Formula; Symmetry; System; Method; Remark; Result
the aqueous conversion of [MoF2(OH)3(H2O)]⁻ (distorted octahedral, triplet) to [MoOF2(OH)(H2O)]⁻ (trigonal bipyramidal, singlet); -; balanced by liquid water; ωB97M-V/SMD//B3LYP-D4 with no outer waters; not checked against measurements; ΔG⦵ at 25 °C 31.7 kJ mol⁻¹
zinc-blende AlP; F-43m; Ge on Al's site, charge +1, no free-carrier scattering; PBEsol (partly with r²SCAN force constants) + T-matrix and Boltzmann transport; "the same calculation in r2SCAN missed its lab check on dopants that give free carriers; the defect's scattering is probably a little low"; "κ_lat(300 K) at a defect concentration of 1×10¹⁷ cm⁻³ 82.6 W/mK; κ_L at 300 K with 1 × 10¹⁸ defects/cm³ 82.0 W/mK; lattice thermal conductivity at 300 K for a defect concentration of 1 × 10¹⁹ cm⁻³ 77.1 W/mK; phononic thermal conductivity at 300 K with 1 × 10²⁰ defects per cubic centimeter 54.3 W/mK; κ_lat(300 K) at a defect concentration of 1×10²¹ cm⁻³ 23.3 W/mK"
the transition state of the gas-phase silylation AlCl3 + Si2H6 → Al(SiH3)Cl2 + SiH3Cl; -; singlet path; ωB97X-D3(BJ); -; "r_Al–Cl (breaking bond) 2.27 angstrom; Mayer bond index of the breaking Al···Cl bond 0.69; breaking Si–Si bond length 2.98 angstrom; Mayer bond order (MBO) of the Si–Si bond being broken 0.21; length of the developing aluminum–silicon bond 2.43 angstrom; Mayer bond order (MBO) of the Al–Si bond being formed 0.78"
tetragonal W₂N; I4₁/amd, tetragonal; random distribution of tungsten vacancies, 9% of W sites, equivalent to 6.2 per 100 total lattice sites; PBEsol; -; "mass density 16.6 g/cm³; volume change relative to the perfect crystal with the same number of lattice sites (uncertainty at least 0.5 percentage points) -2.3 %"
amorphous InGaZnO₄; -; "O atom (neighbours Ga at 1.89 Å (which has 6 O), In at 2.11 Å (5 O), In at 2.26 Å (4 O); 2.88 Å from the defect) at an O vacancy (charge 0; the missing O was bonded to 2 In and 1 Ga; nearest metals Ga at 1.7 Å, In at 1.9 Å, In at 2.7 Å, In at 3.5 Å and In at 3.6 Å), spectral broadening 1 eV, measured ZnO peak used as the energy calibration standard"; r²SCAN with half a core hole; "such values missed their lab check; a learned potential made the glass"; "O K-edge XANES onset energy at σ = 0.25 Mb 530.73 eV; centroid energy of the O K-edge absorption spectrum between 528 and 548 eV 538.49 eV; O K-edge XANES peak energy (peak 1 of 4) 531.9 eV; energy of the 2nd of 4 peaks in the O K-edge XANES 534.7 eV; O K-edge absorption peak energy (3rd of 4 peaks) 538.2 eV; O K-edge XAS peak position (4th of 4 peaks) 540.4 eV"
the reaction (CH3)2NNH2* → CH3N(CH2)NH2* + H* on Cu(111); -; -; r²SCAN+rVV10//rev-vdW-DF2; not checked against measurements; reaction energy for separately adsorbed reactants and products 0.41 eV
the reaction Al(C2H5)Cl2* → Al(C2H5)Cl* + Cl* on Al/Ni-terminated NiAl(110); -; -; harmonic transition-state theory on r²SCAN+rVV10//rev-vdW-DF2; "the same calculation in rev-vdW-DF2 missed its lab check on barriers; the saddle has no imaginary mode on a rigid slab"; "log10 k_fwd (s⁻¹) at 200 °C 9.5; log10 k_fwd (s⁻¹) at 300 °C 10.1; log10 k_fwd (s⁻¹) at 400 °C 10.5; log10 of the reverse rate constant in s⁻¹ at 300 °C, per site at unit coverages 11.4; log10 of the probability of reaction per surface impingement from the gas at 300 °C 0.0"
homogeneous gas reaction in which BCl₃ and SiH(CH₃)₃ swap ligands to yield BHCl₂ and SiCl(CH₃)₃; -; -; transition-state theory with Eckart tunneling on CCSD(T)//ωB97X-D3(BJ); not checked against measurements; "log10 rate constant (cm3 molecule-1 s-1, 100 °C, high-P limit) -23.8; log10 rate constant (cm3 molecule-1 s-1, 200 °C, high-P limit) -21.8; log10 rate constant (cm3 molecule-1 s-1, 300 °C, high-P limit) -20.5; log10 rate constant (cm3 molecule-1 s-1, 400 °C, high-P limit) -19.5"
reaction Ru(EtCp)2(g) + SiH3N(CH3)2(g) → RuSi(s) + 2 cyclo[C(CHCH3)CHCHCHCH](g) + CH3NCH2(g) + 3 H2(g); -; -; RPBE//rev-vdW-DF2; this method missed its lab check, putting depositions too far uphill; "electronic energy of reaction 2.05 eV; thermodynamic driving force as ΔG of reaction at 200 °C, each gas at 1 bar -1.26 eV; thermodynamic driving force as ΔG of reaction at 300 °C, each gas at 1 bar -1.83 eV; thermodynamic driving force as ΔG of reaction at 400 °C, each gas at 1 bar -2.41 eV"
a-InGaZnO (In:Ga:Zn = 3:2:1); -; "O atom (bonded to 1 In, 1 Ga and 1 Zn; 2.72 Å from the defect) at an O vacancy holding one H (charge -1; as H on metal; the missing O was bonded to 2 In and 1 Zn; nearest metals In at 2.0 Å, Zn at 2.3 Å, In at 2.5 Å, Ga at 2.8 Å and Ga at 3.4 Å)"; LAK on r²SCAN geometries; "such values missed their lab check; a learned potential made the glass; it may ionize in a larger cell; metals trap two of the electrons, and in HSE06 such forms are almost never as stable as charge +1"; ¹⁷O quadrupole coupling C_Q (eQV_zz/h) 4.24 MHz
isolated neutral Y–Ir atom pair; -; classical trajectories on the repulsive branch of the lowest potential curve found, at the stated c.m. energy; scalar-relativistic MP2; "not checked against measurements; less sure, as one determinant describes the pair poorly; far from CCSD(T), as second order isn't enough"; σ_m at 1000 eV 1.93 Å²
beta-Ga2O3; C2/m; interstitial O next to interstitial O, charge +2, at a 3-fold site of O, C1 symmetry, local vibrational mode: the 2nd highest of 2, shared by the defect's O and O; r²SCAN; its lab check passed, but had no case like this; "harmonic frequency 920 1/cm; harmonic frequency with ¹⁸O replacing ¹⁶O at both O sites of the defect 893 1/cm"